First-principles data

C3H20N4Te10 (Fmm2) / HSE06+D3 / electron band mass: 0.85 mₑ
Pd12Sn3Sb (Fmm2) / SOGGA / average DOS within approximately ±0.4 eV of the Fermi level: 0.445 states/eV per atom
Mg5BeNiS8 (Immm) / PET-MAD-S 1.6 (machine-learned potential) / lowest Γ-point phonon frequency excluding acoustic modes (imaginary reported as negative): -217.2 cm-1
bismuthyl fluoride, nanosheet / PBEsol / ionization potential (IP): 6.86 eV
Sr2MgO2I2 (C2/m) / LDA / theoretical bandgap energy: 3.29 eV
HfGaS2 (R-3m) / MACE-MPA-0 (machine-learned potential) / Hill-averaged shear modulus G_H: 14.74 GPa / VRH Young's modulus: 35.87 GPa / C11: 85.98 GPa / C12: 28.27 GPa / C13: -0.30 GPa / C33: 20.02 GPa
Hg2Zn3S4Te (R3m) / TASK / reflectance at 589 nm: 22.43 % / real part of the complex refractive index at 589 nm: 2.754 / extinction coefficient at 589 nm: 0.329 / real part of the complex refractive index at 193 nm: 2.402 / extinction coefficient at 193 nm: 1.190
MnFe2PtPd2 (P4mm) / HSE03 / average DOS within approximately ±0.4 eV of the Fermi level: 0.421 states/eV per atom / largest atomic spin magnetic moment: 4.301 Bohr magnetons
Ga4SiC4 (P63mc), -0.75% equibiaxial strain in (0001) / HSE06 / theoretical bandgap energy: 1.61 eV
Pb2STe (P4/mmm) / MACE-MPA-0 (machine-learned potential) / atomic volume: 31.8 Å^3/atom
Ru5Sn2Si (Fmmm), using the Fe5Sn2Si cell parameters / PBEsol+DMFT / largest screened d-shell local moment in the paramagnetic phase: 0.339 Bohr magnetons / max. d-shell μ_inst: 1.502 Bohr magnetons / m*/m_band: 1.287
CaZrSeO6 (P312) / PET-OMat-S (machine-learned potential) / C44: 34.38 GPa / ν_H: 0.294 / aggregate compressional wave velocity V_P: 6.100 km s⁻¹ / shear sound speed (polycrystalline): 3.297 km s⁻¹ / Debye temperature (elastic): 462.0 K
NbMoS4 (R3m), at 3 GPa / r²SCAN+D3(BJ) / atomic volume: 17.5 Å^3/atom
RbFeCl3 (Pm-3m), -1.5% uniaxial deformation along [001] / PET-OMat-S (machine-learned potential) / atomic volume: 24.9 Å^3/atom
W4Ir2PtAg (Pmm2), -0.5% biaxial strain in the (001) plane / vdW-DF-cx / average DOS within approximately ±0.2 eV of the Fermi level: 0.531 states/eV per atom
Na2K2ZnBi2 (R-3m) / PBEsol / atomic volume: 39.1 Å^3/atom